[DD-PBE0 on HSE06 geometries] GaN, Mg_{Ga}–In_{Ga} center, charge 0, spin 1/2, about C1 symmetry, nucleus: Ga with 4 N at 1.91 to 1.96 Å, 1.91 Å from the atom with the most spin, the 3rd highest in isotropic coupling's size of 3 such (remark: may not be the lowest state of this charge; the cell is far too small for this state; sensitive to the k-mesh; the isotropic part lacks core polarization): gallium-69 contact hyperfine constant = -32.9 MHz, ⁶⁹Ga anisotropic hyperfine parameter b (A∥ = a + 2b) = -0.46 MHz
[r2SCAN+rVV10] Si(111) with one F bonded to every outermost Si atom, etch step (*Si)3Si• + PF5(g) → (*Si)3SiF + PF4(g) (the dangling bond taking F from PF5), surface unit cell of 1.15 nm² (remark: a structure isn't fully relaxed): difference in zero-point vibrational energy between the transition state and the separated reactants = -0.02 eV, zero-point vibrational energy correction to the adsorption energy before reaction = 0.01 eV, difference in zero-point vibrational energy between the separated products and the separated reactants = -0.06 eV
[PBEsol ΔSCF on r2SCAN geometries] AlN, Au_{Al} defect, charge -2, atom: N with 3 Al at 1.81 Å and 1 Au at 2.29 Å, 2.3 Å from the defect (remark: such values missed their lab check): N 1s core-level shift relative to the perfect crystal = -1.91 eV
[r2SCAN] Au [Fm-3m], F migration by the interstitial mechanism, at the highest saddle for diffusion in three dimensions, F next to 7 Au: Bader charge on F = -0.69 e, QTAIM atomic basin volume of F = 9.1 Å3
[HSE06] a P vacancy near the interface of HfO2 on In-terminated InP(001), 4.9 Å into the InP from interface 2, the lower cation-terminated (001) face of InP against HfO2, at a site bonded to 4 In (remark: one site in one model; a metastable level; this method missed its lab check): Et − Ev (0/-1), a-HfO2 = 2.25 eV, EC − Et (0/-1, a-HfO2) = 3.31 eV
[r2SCAN+rVV10] SrO-terminated tetragonal SrTiO3(001), initially bare, with 0.8 O per nm² each replaced by 2 Br, surface unit cell of 1.21 nm² (remark: from a provisional projection): mean ICOHP per Br-Sr bond, added Br with 4 Sr neighbors = -0.72 eV, mean ICOBI per Br–Sr bond, added Br with 4 Sr neighbors = 0.10
[PBEsol] (0001)-oriented α-Al2O3 with a hydroxylated surface (15.3 bridging OH sites/nm²), band of the symmetric Si-C stretch of CH3 bonded to Si (one mode per cell) at the reacting site before the step O-SiMe3* + ZnEt2 → O-ZnEt* + SiMe3Et (earlier: SiMe3(NMe2) binds at O-H and loses NMe2 as HNMe2), 1.4 nm² supercell: mean length of the bonds involved in the stretch = 1.887 Å
[r2SCAN] amorphous InGaZnO_x (In/Ga/Zn molar ratio 1/4/1), O atom (bonded to 3 Ga; 3.59 Å from the defect) at an O vacancy holding one H (charge +1; as H on metal; the missing O was bonded to 1 In, 1 Ga and 1 Zn; nearest metals Ga at 2.1 Å, Zn at 2.1 Å, In at 2.7 Å, Ga at 2.7 Å and Zn at 3.1 Å) (remark: not checked against measurements; a learned potential made the glass; without the cell's charged background, about 0.2 eV higher per unit of positive charge; with the core hole its sign may differ): O 1s XPS binding energy shift (initial-state approximation) referenced to the mean of all O sites in the defect-free film = 0.14 eV, O 1s binding energy shift in the initial-state approximation, relative to the same atom without the defect = 0.17 eV
[ωB97X-D3(BJ)] abstraction saddle point of the gas-phase reaction HfI4 + SiCl3 → HfI3 + SiCl3I, doublet PES: imaginary frequency magnitude = 130 1/cm, Hirshfeld charge of the first reactant fragment = -0.01 e, integrated spin density on the atoms of reactant 1 = 0.64
[HISS] MgO [Fm-3m], C on O's site, net spin 0 μB at charge +6 and 1 μB at charge +5 (remark: it has rearranged away from the named sites; one charge is never the lowest (negative U); an unsure charge correction; such values missed their lab check): vertical emission energy for radiative electron capture at charge state +6 = 4.86 eV, Franck-Condon photoionization energy for hole release from charge +6 = 2.95 eV
[ωB97M-V//r2SCAN+rVV10] fluorine-terminated rutile SnO2(110) at 9.3 F nm⁻², reaction Sn(SCH3)3* + F* → Sn vacancy + SnF(SCH3)3(g) at a top Sn atom (originally bonded to 5 O and 1 F), surface unit cell of 1.29 nm² (remark: not checked against measurements; a state may be metastable; sensitive to the slab's thickness): E_des(etch product) = 3.63 eV
[PBEsol + non-self-consistent spin-orbit coupling on rescaled r2SCAN geometries] Al2Pt [Fm-3m], freestanding (110) thin film (t = 0.42 nm), 2-layer slab at 300 K, current in the [1-10] direction (remark: not checked against measurements): conductance per unit width in the ballistic limit (Fermi energy shifted by -0.2 eV) = 3.79 G₀/nm, conductance per unit width in the ballistic limit (Fermi energy shifted by -0.1 eV) = 3.07 G₀/nm, conductance per unit width in the ballistic limit (Fermi energy shifted by +0.1 eV) = 4.49 G₀/nm, conductance per unit width in the ballistic limit (Fermi energy shifted by +0.2 eV) = 4.14 G₀/nm
[r2SCAN + T-matrix and Boltzmann transport] ZnO, Ag_{Zn} defect, net charge -1 per defect, number density 1 x 10^20/cm^3, scattering by free charge carriers excluded (remark: this method missed its lab check on dopants that give free carriers; the defect's scattering is probably a little low; rough, as an atom is too loosely held to be harmonic): mean defect-induced phonon scattering rate at 1.5 THz = 61 ns⁻¹, mean defect-induced phonon scattering rate at 2 THz = 28 ns⁻¹, mean defect-induced phonon scattering rate at 3 THz = 65 ns⁻¹, mean defect-induced phonon scattering rate at 4 THz = 62 ns⁻¹
[r2SCAN] 4H-SiC [P6_3mc], H_{i}–Ga_{Si} center, quasi-cubic Si site, spin moment 1 μB in charge state -1 and 0 μB in charge state -2 (remark: one charge is never the lowest (negative U); the pair isn't bound at some charges; such barriers missed their lab check, and real ones can be far lower): ΔEb for electron capture, q = -1 (classical, from potential energy curves along the configuration coordinate) = 0.17 eV, activation barrier for capture of an electron at charge -1, Marcus model = 0.22 eV, activation barrier for capture of a hole at charge -2, Marcus model = 0.15 eV
[r2SCAN] V_N + 2H defect close to the Si2N2O/Si(001) interface, z = 0.2 Å into Si, with z = 0 at interface 1 (remark: one site in one model; the passivant doesn't stay bonded at the defect; not checked against measurements): passivation energy E_pass vs. molecular H2 (EF = Ev + Eg/2 of Si, exothermic if negative) = -0.45 eV
[PBEsol] Al substituting for Si at the tetragonal WSi2(110)/Ta-terminated WC-type TaN(0001) coincidence interface, 0.71 nm² of interface per solute atom, surface cell ratio 4:9, relative rotation 0.2°, residual TaN strain 3.1% / 2.3% (remark: the same calculation in r2SCAN missed its lab check; an idealized interface, with no sites tried inside the TaN; the conductor would break within itself first): Rice-Wang change in work of separation per solute atom, solute on the WSi2 fracture surface (negative if embrittling) = 0.04 eV
[PBEsol on rescaled r2SCAN geometries] TiSi2 [Cmcm], freestanding (001) thin film (t = 0.71 nm), 4-layer slab at 300 K, current in the [100] direction (remark: not checked against measurements): ballistic Landauer conductance per width = 4.86 G₀/nm, ballistic electrical conductance divided by cross-section area = 0.532 ×10¹⁵ S/m², (G_bal/A)/(G_bal/A)_bulk = 1.40, relative conductivity σ/σ_bulk (constant-τ approximation, same τ for both) = 1.19
[r2SCAN] amorphous InGaZnO_x (In/Ga/Zn molar ratio 3/2/1), O atom (bonded to 1 In and 2 Ga at 1.81 to 2.27 Å), quenched structure 6, no defects (remark: such values missed their lab check; a learned potential made the glass): ¹⁷O quadrupolar coupling constant C_Q = 4.65 MHz, asymmetry parameter of the nuclear quadrupole interaction = 0.48
[ωB97M-V/SMD//B3LYP-D4] intermediate in the aqueous cleavage of the Si-Si bond of Si(SiH3)F2-SiH3 (a cluster model of silicon) by OH⁻, 4 further explicit waters, etchant at 1 mol/L, associative path; at this point: adduct: Wiberg bond index of the Si–Si bond to the leaving group = 0.90, IAO atomic charge at the Si centre = 1.19 e, IAO atomic charge on the departing Si atom = 0.28 e, Wiberg bond index of the newly formed Si–O bond = 0.70
[r2SCAN] amorphous oxide of In and Zn in the atomic ratio 5:1, In atom (neighbours O at 2.06, 2.06 and 2.17 Å; H at 1.85 and 1.94 Å; nearest metal In at 3.25 Å; 1.75 Å from the defect) at an O vacancy holding two H (charge 0; as two H on metals; the missing O was bonded to 3 In; nearest metals In at 1.8 Å, In at 2.3 Å, In at 2.4 Å, In at 3.1 Å and In at 3.3 Å) (remark: not checked against measurements; a learned potential made the glass; with the core hole its sign may differ): In 1s XPS binding energy shift (initial-state approximation) referenced to the mean of all In sites in the defect-free film = 0.38 eV, In 1s binding energy shift in the initial-state approximation, relative to the same atom without the defect = 0.44 eV
[HSE06 on r2SCAN geometries] amorphous Ga2O3, O atom (bonded to 3 Ga; 1.63 Å from the defect) at interstitial H (charge -1; as a hydroxyl; nearest metals Ga at 2.4 Å, Ga at 2.6 Å, Ga at 2.6 Å, Ga at 2.7 Å and Ga at 2.8 Å) (remark: such values missed their lab check; a learned potential made the glass; metals trap two of the electrons; includes a lasting rearrangement of the glass): ¹⁷O quadrupolar coupling constant C_Q = 5.01 MHz
[r2SCAN] substitutional tin (Sn_Ga) with additional fluorine near the a-HfO2/a-InGaZnO4 heterointerface, a-InGaZnO4 side of interface 1, d = 1.1 Å (remark: one site in one model; a lower state of another sort isn't counted; includes a wider rearrangement of the stack; not checked against measurements): defect passivation energy, F2 molecule reference, mid-gap Fermi level of amorphous InGaZnO4 (negative = energy released) = -2.04 eV, energy of reaction for passivation from HF with 1/2 H2 given off, Fermi energy at midgap of amorphous InGaZnO4 (negative = exothermic) = 0.78 eV
[HSE06 on r2SCAN geometries] underdense amorphous InGaZnO4 of density 5.53 g/cm³, In atom (neighbours O at 2.13, 2.17 and 2.17 Å; H at 2.04 Å; nearest metal Ga at 3.35 Å; 2.04 Å from the defect) with the most spin in its sphere at an O vacancy holding one H (charge 0; as H on metal; the missing O was bonded to 4 In; nearest metals In at 2.2 Å, In at 2.3 Å, In at 2.6 Å, In at 2.7 Å and Ga at 3.6 Å) (remark: a learned potential made the glass; this form is never the stable one in HSE06): atomic s spin population ρs in the PAW sphere = 0.229 electrons, p-orbital spin population in the atom's PAW sphere = 0.069 electrons, on-site d spin population (PAW sphere) = 0.010 electrons
[r2SCAN on r2SCAN+rVV10 geometries] bare Ta(110) slab, surface Ta atom (bonded to H and 10 Ta; level with the adsorbate-free surface's top heavy atom; one of 2 alike) beside reacted HF (split into F (on Ta) and H (on Ta)), surface coverage 0.81 nm⁻² (remark: other products may be lower): ground-state Bader charge of Ta = 0.09 e, Bader atomic charge q(Ta) in the core-hole final state, hole charge counted = -0.61 e, max–min spread in initial-state Ta 4f7/2 chemical shifts among like atoms = 0.14 eV
[r2SCAN+rVV10//rev-vdW-DF2] AlClI adsorbed on Al-terminated NiAl(100) (remark: the same calculation in rev-vdW-DF2 missed its lab check; some starts fell apart, so it may be short-lived): reaction energy to form it from solid aluminum and gaseous HCl, HI and H2 = -3.92 eV
[ωB97X-D3(BJ)] the gas-phase addition CrO2Cl2 + SiH2Cl2 → CrO(SiH2ClO)Cl3: Δ‡S at 298 K and 1 bar (singlet PES, referenced to separated reactants) = -170.6 J/(mol K), ZPE contribution to ΔH‡ relative to the separated reactants on the singlet surface = 2.2 kJ/mol
[harmonic transition-state theory on RPBE//rev-vdW-DF2] reaction AlH(CH3)2* → AlH(CH3)* + CH3* on Al-terminated RuAl(100) precovered with 2.5 acac per nm², 1.61 nm² cell, acac: acetylacetonate (remark: the layer rearranges into a higher form than its reference, and a lower one may exist): log10(k1/s⁻¹), forward step, T = 200 °C = 1.5, log10(k1/s⁻¹), forward step, T = 300 °C = 3.5, log10(k1/s⁻¹), forward step, T = 400 °C = 4.9, log₁₀(k_−1/s⁻¹), reverse step, per site with θ = 1 for each reacting adsorbate, T = 300 °C = -2.6, common logarithm of the reaction probability per surface collision from the gas phase at 300 °C, layer blocking not included = -12.0
[rev-vdW-DF2] hydroxylated monoclinic HfO2(001) (bridging OH density 7.6 nm⁻²), band of the antisymmetric Hf-O stretch of O bonded to three Hf (mixed with the symmetric Hf-O stretch of OH bonded to two Hf; the 3rd highest in wavenumber of 3 such; one mode per cell) at the reacting site after the step O-H* + HfCl4 → O-HfCl3* + HCl, 1.1 nm² supercell (remark: the product may have lower forms): mean length of the bonds involved in the stretch = 2.100 Å
[PBEsol] single Zr atom adsorbed on Rh(100) (remark: the same calculation in r2SCAN+rVV10 missed its lab check on metal adatoms): adatom adsorption energy, E_ads = E(slab+atom) − E(slab) − E(atom) = -8.686 eV
[HSE06] substitutional carbon (C_O) with additional hydrogen near the a-SiO2/a-InGaZnO4 heterointerface, a-InGaZnO4 side of interface 1, d = 1.7 Å (remark: one site in one model): spin-only total magnetic moment of the supercell, charge state +1 = 0.00 Bohr magnetons
[r2SCAN-D4/SMD//B3LYP-D4] Si–N bond cleavage in Si(NH2)2(OH)-NHSiH3 (silicon nitride cluster model) via acid hydrolysis with aqueous H3O⁺, 2 additional explicit water molecules, 1 M etchant, associative mechanism (remark: this method missed its lab check): G(TS4) − G(separated reactants) at 25 °C (TS4 involving 2 H transfers) = -34.0 kJ/mol, ΔG(INT4) vs. separated reactants (adduct, 25 °C) = -86.9 kJ/mol, Gibbs free energy of the fifth transition state (Si–N bond cleavage) relative to the separated reactants at 25 °C = -69.9 kJ/mol, relative Gibbs energy of the post-reaction complex (25 °C, separated reactants as zero) = -128.6 kJ/mol
[transition-state theory with Eckart tunneling on PW6B95-D3(BJ)//ωB97X-D3(BJ)] gas-phase ligand-exchange reaction NbF5 + SiCl(CH3)3 → NbClF4 + SiF(CH3)3 (remark: not checked against measurements): common logarithm of the high-pressure limiting rate coefficient in cm³ molecule⁻¹ s⁻¹ at 100 °C = -20.5, common logarithm of the high-pressure limiting rate coefficient in cm³ molecule⁻¹ s⁻¹ at 200 °C = -19.2, common logarithm of the high-pressure limiting rate coefficient in cm³ molecule⁻¹ s⁻¹ at 300 °C = -18.4, common logarithm of the high-pressure limiting rate coefficient in cm³ molecule⁻¹ s⁻¹ at 400 °C = -17.8